1. zirconium aluminum germanide (ZrAl₂Ge) in I4/mmm, (112) slab: r²SCAN surface energy 1.09 J/m²